r2SCAN+rVV10 predicts that Be-doped monoclinic ZrO2 (P21/c) with Be on 6.25% of cation sites and charge-compensating vacancies on 3.12% of O sites (stress-free, Zr30Be2O62 SQS supercell, one configuration) has a cell angle beta of 99.5 ° and an average volume per cation of 35.07 Å³.

transition-state theory on optB88-vdW//r2SCAN+rVV10 gives the reaction Hf(NEtMe)4 → HfC12H32N4(H)* (in which the surface's O-H bond parts, with what it took from the surface in brackets; Hf(NEtMe)4 = tetrakis(ethylmethylamido)hafnium) at a full inhibitor layer of trimethoxy(propyl)silane (bound by Si(nPr)(OMe)3 + H* → SiC5H13O2* + CH4O; 2.5 per nm²) on amorphous HfO2 with 6.7 OH per 100 Å² of surface (1.19 nm² supercell, gas pressure 10 Pa) (remark: not checked against measurements; an unconfirmed saddle; one patch of a glass that a learned potential made; other bonds change too; with estimated vibrations) a log10 of the reverse rate constant in s⁻¹ at 250 °C of 2.3.

HSE06-D3(BJ)//r2SCAN+rVV10 gives the reaction O-ZrCl3* + NH3 → O-ZrCl2(NH2)* + HCl (co-reactant's ligand exchange; following O-H* + ZrCl4 → O-ZrCl3* + HCl; the grafted Zr is bonded to one O and one OH of the surface) on alpha-cristobalite SiO2 (101) surface, single silanol coverage 4.9 /nm² (1.63 nm² slab cell) (remark: r2SCAN+rVV10 missed its lab check on barriers) a surface reaction barrier from the adsorbed reactant, E_act of 1.84 eV, a TS energy vs. separated reactants of 0.66 eV, a reverse activation barrier measured from the adsorbed final state of 0.01 eV and an overall kinetic barrier for reaction and desorption (largest cumulative climb between any state and a later one) of 2.13 eV.

DFT-r2SCAN predicts that an O atom (neighbours Ga at 1.92 Å (which has 5 O), In at 2.22 Å (6 O), In at 2.32 Å (6 O), In at 2.39 Å (5 O); 2.55 Å from the defect) at interstitial H (charge 0; as H on metal; nearest metals Ga at 1.9 Å, Zn at 2.6 Å, Ga at 2.7 Å, Ga at 2.8 Å and In at 2.9 Å) in a-In–Ga–Zn–O with cation ratio In:Ga:Zn = 2:1:1 (remark: a learned potential made the glass; this form is never the stable one in HSE06) has a s-projected atomic spin population (PAW sphere) of 0.001 electrons and a p component of the local spin magnetization in the PAW sphere of 0.031 electrons.

r2SCAN+rVV10 predicts that SiH3(NMe2) adsorbed on chlorinated rutile TiO2(110), with 2.6 terminal Cl and 2.6 bridging Cl per nm² (coverage 0.87 per nm², reacted: split into SiC2H8N (on O) and H (on O), 1 Si-H bond opened) (remark: not checked against measurements; electrons probably enter the slab's conduction band, so it's sensitive to the cell and method; depends on the slab's thickness; other products may be lower) has a reaction energy for chemisorption from the gas, with reaction at the surface (negative = exothermic) of -1.57 eV.

optB88-vdW//rev-vdW-DF2 gives the reaction cyclo[C(CHCH)CHCHCHCH]* → cyclo[C(CHC)CHCHCHCH]* + H* on Al-terminated RuAl(100) (remark: not checked against measurements) a reaction energy relative to isolated adsorbed species, without coadsorbate interactions of 0.79 eV.

scalar-relativistic r2SCAN gives a single gas-phase pair of neutral He and Cd atoms (projectile: He, target: Cd at rest, energy: lab frame, scattering: classical, potential: repulsive part, state: lowest found) (remark: not checked against measurements) a nuclear stopping cross-section S_n(E) at E = 104 eV of 11.6 eV Å², a nuclear stopping cross-section S_n(E) at E = 311 eV of 17.1 eV Å², a nuclear stopping cross-section S_n(E) at E = 1036 eV of 23.9 eV Å² and a nuclear stopping cross-section S_n(E) at E = 3107 eV of 26.2 eV Å².

transition-state theory on HSE06-D3(BJ)//r2SCAN+rVV10 gives pentanenitrile adsorbed on amorphous Al2O3 with 7.2 OH per 100 Å² of surface (lateral cell area: 1.11 nm²) (remark: not checked against measurements; one patch of a glass that a learned potential made; the slab has a lower form) an activation energy of non-dissociative desorption at 250 °C (Arrhenius) of 1.06 eV, a log10[k_des,mol (s⁻¹)] at 150 °C of 5.1, a log10[k_des,mol (s⁻¹)] at 250 °C of 7.5, a log10[k_des,mol (s⁻¹)] at 350 °C of 9.1 and a log10[k_des,mol (s⁻¹)] at 450 °C of 10.3.

r2SCAN+rVV10 gives BCl3 adsorbed on bare α-MoO3(010) (coverage 0.77 per nm², intact) (remark: not checked against measurements) a binding energy to the surface (negative if bound) of -0.31 eV.

r2SCAN+rVV10 predicts that an O atom (in CH2O2; bonded to H and C) of reacted HCOOH (inserted into a surface Si-Si bond) on (2×1)-reconstructed Si(100) surface with each dimer atom capped by one Cl (surface coverage 0.85 nm⁻²) (remark: other products may be lower) has an O–H bond length of 0.97 Å, an O–C bond length of 1.40 Å and a height along the surface normal, measured from the adsorbate-free slab's topmost heavy atom of -0.3 Å.

LDA on r2SCAN+rVV10 geometries gives N on the O sublattice at the 180° domain boundary on (010) in polar orthorhombic HfO2 (Pca2_1, No. 29) (with the tetragonal pattern reversed and the polar layers in register, which is locally Pbca, at +1% biaxial strain across the polar axis, charge -1, defect at (0.25, 0.25, 0.25) of the non-polar parent's cell, 4-fold O site, one defect per 53 Å² of wall, wall moving with oxygen crossing the cation plane) (remark: not checked against measurements; uncorrected for its images' field, which can attract the wall) an activation energy of the single wall step that crosses the defect, taken in the easier direction of 0.884 eV, an E_b (wall step through the defect, harder direction) of 0.886 eV, an E_a for domain-wall motion past the defect (overall, easy direction) of 0.947 eV and a ΔE_barrier for the DW to pass the defect, overall, harder direction of 0.952 eV.

RPBE//r2SCAN+rVV10 predicts that the etch step (*N)2SiF2 + HF(g) + MeOH(g) → (*N)SiF3 + *NH + CH3OH(g) (HF breaking the Si-N back bond, with MeOH as the proton's relay; once the site has reacted with 1 HF; the site also has a dative bond to *NH2) on β-Si3N4(0001) with 6.0 NH2 and 6.0 NH per nm² (1.50 nm² cell) (remark: not checked against measurements) has a relative energy of the separated products (separated reactants = 0) of 0.36 eV and an energy change on forming the adsorbed products from the separated reactants of 0.29 eV.

transition-state theory on CCSD(T)//PBE0-D3(BJ) gives the gas-phase reaction GaH2(OEt) → GaH3 + MeCHO (remark: not checked against measurements; the saddle lies below the separated products) a lg(k∞/s⁻¹) at T = 200 °C of -1.5, a lg(k∞/s⁻¹) at T = 300 °C of 1.1 and a lg(k∞/s⁻¹) at T = 400 °C of 2.9.

LDA on rescaled PBEsol geometries gives a step running parallel to [011] on Al-terminated (100) terraces of cubic AlNi (Pm-3m) (single-layer height, without reconstruction) (remark: the same calculation in r2SCAN+rVV10 missed its lab check) an isolated-step energy per unit length (extrapolated from terrace widths of 4.0 to 12.1 Å) of 99.4 meV/Å.

HSE06 (relaxed in HSE06) gives one Cl atom replacing one O atom in amorphous Ga-Zn oxide (Ga:Zn atomic ratio 1:5) (3-fold O site, pre-defect distances 1.82/1.84 Å to Ga and 1.98 Å to Zn) (remark: a learned potential made the glass; not checked against measurements; one site in one model; the ion has left its site, so it's more like an interstitial near a neutral vacancy) a trap depth E_c − E_t (+/−) of 0.22 eV.

DFT-r2SCAN predicts that gallium impurity at the CSL Σ5 (310)[001] symmetric tilt boundary in fcc silver (Γ = 1/1.07 atoms/nm²) (remark: this method missed its lab check) has a minimum segregation energy over all sites, relative to a substitutional site in bulk Ag (negative if bound) of -0.27 eV.

LAK on r2SCAN geometries predicts that a Zn atom (bonded to 4 O at 1.97 to 2.00 Å) in amorphous In-Ga-Zn oxide (In:Ga:Zn = 1:1:4) (defect-free, quenched sample 4) (remark: such values missed their lab check; a learned potential made the glass) has a ⁶⁷Zn quadrupolar coupling constant C_Q of 23.0 MHz.

r2SCAN+rVV10 gives brookite TiO2 with 1 Sn for Ti in 16 formula units (stress-free, space group P1) (remark: not checked against measurements; the brookite cell's phonons weren't tested) a mean bond distance around Ti of 1.945 Å, an effective number of nearest neighbors around Ti of 5.8, a mean bond distance around Sn of 2.035 Å and an effective number of nearest neighbors around Sn of 6.

RPBE//r2SCAN+rVV10 gives the reaction C2H3O2* → CH3* + CO2 at a full inhibitor layer of acetic acid (bound by AcOH → C2H3O2* + ½ H2; 6.8 per nm²) on bare Co(0001) (1.47 nm² cell) (remark: r2SCAN+rVV10 missed its lab check on layers' densities and losses; other bonds change too) a reaction barrier of 2.81 eV, a reaction energy with products adsorbed of 2.15 eV, a reaction energy including product desorption of 0.51 eV and a reaction energy for desorption of the gaseous product of -1.64 eV.

r2SCAN + T-matrix predicts that Sb on C's site in 4H-SiC (P63mc) (4H polytype, hexagonal (h) C site, neutral, 1 unpaired electron) (remark: not checked against measurements; leaves out scattering by the defect's spin or reorientation) has a phonon-scattering resonance frequency f_res of 3.9 THz.

DFT-r2SCAN gives diffusion of the Rh self-interstitial along the Σ5 (310)[001] symmetric tilt grain boundary in CsCl-type RhAl (remark: not checked against measurements; a path might leave an antisite behind; may depend on the cell's width) a migration barrier along [1-30] of 4.18 eV, an excess migration barrier over bulk for the easiest direction of 1.45 eV and a migration barrier in the easiest direction minus the bulk's, plus the segregation energy of -5.21 eV.

RPBE ΔSCF on r2SCAN+rVV10 geometries predicts that a surface Ti atom (bonded to 5 N, and to Cl of the adsorbate; level with the adsorbate-free surface's top heavy atom; one of 4 alike) beside intact adsorbed ZrCl4 on clean (100)-oriented TiN surface (surface coverage 0.86 nm⁻²) (remark: its lab check passed, but had no case like this) has a Ti 2p3/2 CLS relative to the substrate component of 0.07 eV.

r2SCAN+rVV10 predicts that polar orthorhombic (Pca21) ZrO2 with Sr on 3.12% of the cation sites and compensating vacancies on 1.56% of the O sites ((111) film at -3% biaxial strain, one quasi-random Zr31SrO63 cell) has an effective coordination number around Sr of 6.3, a mean bond length around Sr of 2.422 Å, an effective coordination number around Zr of 6.6, a mean bond length around Zr of 2.122 Å, an effective coordination number around O of 3.3 and a mean bond length around O of 2.123 Å.

LAK on r2SCAN geometries gives a Ga atom (bonded to 4 O; 3.31 Å from the defect) at interstitial H (charge -1; as H on metal; nearest metals Ga at 1.6 Å, Ga at 2.1 Å, Ga at 2.9 Å, Zn at 3.1 Å and Zn at 3.2 Å) in amorphous Ga-Zn oxide (Ga:Zn = 2:1) (remark: such values missed their lab check; a learned potential made the glass; usually not the lowest form at this charge; includes a lasting rearrangement of the glass) a ⁷¹Ga NMR quadrupolar coupling parameter C_Q of 16.7 MHz.